Simulation summary

| compound | space group | case | functional | remark | result |
|---|---|---|---|---|---|
| Ga2AsSb(100) slab | Pmn21, #31 | 6.2 Å thick | HSE06 | - | average nearest-neighbor distance 2.504 Å; geometric slab thickness excluding atomic radii 4.848 Å; shortest interatomic distance 2.433 Å |
| In2Ir3V(110) slab | P4/mmm, #123 | 4.1 Å thick | SevenNet-0 (machine-learned potential) | - | surface formation energy 1.30 J m⁻² |
| Ru5MoTaW | Cm, #8 | - | PBEsol | - | density of states N(E) averaged over approximately E_F ± 0.4 eV 0.889 states/eV per atom; G_VRH 123.2 GPa; VRH Young's modulus 325.5 GPa; ω_max(Γ) of the simulation cell 256.6 cm^-1; energy of mixing ΔE_mix (reference states: WMo2Ru5 and WTa2Ru5, both in space group Fmm2) -1.266 meV atom⁻¹; Poisson's ratio (Hill) 0.321 |
| AlB2P2As(100) slab | I-4m2, #119 | 8.6 Å thick | HSE12 | doubtful: it includes the strain energy of another functional's geometry | surface formation energy 1.24 J m⁻² |
| CuAgF6 | R-3, #148 | Au_{Cu} center, on 1 of 4 sublattice sites | M11 | - | total magnetization of the cell 2 μ_B; max. atomic spin moment m_s 1.353 μ_B |
| LaRuPdSi2 | I-4m2 | Y substituting for La, 1 in 9 | PBEsol | - | density of states N(E) averaged over approximately E_F ± 0.4 eV 0.532 states/eV per atom |
| Cu3YP2(11-20) slab | P-3m1, #164 | 7.9 Å thick | HSE06 | doubtful | electron affinity χ 3.62 eV |
| MoTa2Ti6(0001) slab | P-3, #147 | 11.2 Å thick | PBEsol | doubtful: the cells may differ in a second way, such as a distortion that only some of them made, so their differences needn't come from the stated change | density of states N(E) averaged over approximately E_F ± 0.2 eV 1.610 states/eV per atom |
| GaPdEr(001) slab | Pnma, #62 | 3.8 Å thick | PBEsol | - | density of states N(E) averaged over approximately E_F ± 0.2 eV 2.982 states/eV per atom; max. atomic spin moment m_s 2.407 μ_B |
| Lu2SiO5 | P21/c, #14 | Nb_{Lu} center (site 2 of 2), on 1 of 8 sublattice sites | PBEsol | doubtful: two programs disagree under PBEsol | max. atomic spin moment m_s 1.071 μ_B |
| La3Pd4 | P21/m | neutral La vacancy (7-fold site), 28-atom cell | r2SCAN | - | density of states N(E) averaged over approximately E_F ± 0.4 eV 0.571 states/eV per atom |
| beta-Nb2C | P-31m | N substituting for C (site 2 of 2), 1 in 9 | r2SCAN | - | density of states N(E) averaged over approximately E_F ± 0.4 eV 0.408 states/eV per atom |
| Pt5SrSb | P-1, #2 | neutral Vac_{Sr} center (18-fold site), relative to the pure elements, supercell of 42 atoms | LDA | doubtful: it includes the strain energy of another functional's geometry | E_f 5.81 eV |
| Zn7S3Se4 | Imm2, #44 | - | MACE-MPA-0 (machine-learned potential) | - | incompressibility 61 GPa |
| CrV11(010) slab | Cmmm, #65 | 6.3 Å thick | r²SCAN+rVV10 | - | workfunction 5.01 eV |
| Cd2Mg2KAs3(11-20) slab | R-3m, #166 | 11.0 Å thick | r²SCAN+D3(BJ) | doubtful: it includes the strain energy of another functional's geometry | surface formation energy 0.65 J m⁻² |
| SnCdPb2Se4(11-20) slab | R3m, #160 | 6.3 Å thick | HSE12 | - | calculated min. direct gap 0.920 eV |
| TaCuRb2Se4(010) slab | Fddd, #70 | 6.9 Å thick | PBEsol | - | ionization potential 4.33 eV |
| PtCoGe | P3m1 | (11-20) surface, 6.1 Å film | PBEsol | - | density of states N(E) averaged over approximately E_F ± 0.2 eV 0.973 states/eV per atom; electron spin polarization in an energy window around E_F -47.48 %; max. atomic spin moment m_s 1.708 μ_B |
| TaPt3TeSe7 | - | 2D sheet | r²SCAN+SOC | doubtful | workfunction 4.69 eV |
| Ta2NbAl2 | P4/mbm | - | r2SCAN | - | density of states N(E) averaged over approximately E_F ± 0.2 eV 0.317 states/eV per atom |
| BiLa3Se2 | P-3m1, #164 | S_{Se} center, on 1 of 8 sublattice sites | r2SCAN | - | a-axis length 4.452 Å; unit-cell parameter c 10.80 Å; mean dopant–neighbour distance over the 6 closest atoms 2.993 Å; relative variation of the volume per atom -0.817 % |
| CuSn2 | Fm-3m | (111) surface, 11.1 Å film | r²SCAN+SOC | doubtful | density of states N(E) averaged over approximately E_F ± 0.2 eV 0.471 states/eV per atom |
| Au4Cu2Zn3 | C2/m | - | PET-OMAD-S (machine-learned potential) | - | average volume per atom 14.6 A^3/atom |
| Pd4HfMg3 | P4/mmm, #123 | - | WC | doubtful: it includes the strain energy of another functional's geometry | formation energy from the elements -0.71 eV/atom |
| TiWC2(10-10) slab | P31m, #157 | 14.8 Å thick | TM | doubtful: it includes the strain energy of another functional's geometry | surface formation energy 1.91 J m⁻² |
| KLi7O4 | P-43m | - | MACE-MPA-0 (machine-learned potential) | - | ω_max(Γ) of the simulation cell 583.2 cm^-1 |
| Mg4STe3 | Pmn21 | Br substituting for S, 1 in 4 | HSE06 | - | calculated maximum bandgap in the neighbourhood of the Fermi energy 3.081 eV; calculated energy gap between occupied and unoccupied states 0.000 eV |
| GaFe6Ge | Fm-3m, #225 | - | PBEsol+DMFT | - | calculated band-gap energy 0.00 eV |
| Al8RuFe3Ni4La4 | I-42m, #121 | - | PBEsol | - | average volume per atom 17.4 A^3/atom |
| ZrRh8Sb2 | Immm | (001) surface, 18.2 Å film | SG4 | doubtful: it includes the strain energy of another functional's geometry | surface formation energy 2.05 J m⁻² |
| AuRh2Mg8 | P-1, #2 | neutral N_{i} center, relative to the pure elements, supercell of 33 atoms | PBEsol | - | E_f -0.31 eV |